Computed values

With TASK, we obtain for oxygen vacancy with incorporated hydrogen near the interface between amorphous Al₂O₃ and the amorphous SiO₂ beneath it (0.5 Å into the amorphous SiO2 from interface 1) (remark: one site in one model; shallow levels aren't counted; the passivant doesn't stay bonded at the defect; includes a wider rearrangement of the stack; its depth differs with its charge) a stable charge with the Fermi level at the VBM of amorphous Al2O3 of 3 e and a stable charge with the Fermi level at the CBM of amorphous Al2O3 of -1 e.